DFT results

MS-PBEl gives cubic BiSrPbSbO$_6$ (F$\bar{4}$3m) an average volume per atom of 16 Å3/atom.